Compound & Space group & Case & Theory & Result \\
\hline
Sn8SeS7 & R3 & light: lamp, lifetime: 1, gap: HSE06, bands: semilocal & HSE06, with r2SCAN's spin-orbit correction & calculated band gap in the cell 1.45 eV \\
Sn$_2$CaSe$_4$F$_2$ & R$\bar{3}$m, rhombohedral & - & r2SCAN+rVV10 & net moment 0.00 μB/atom \\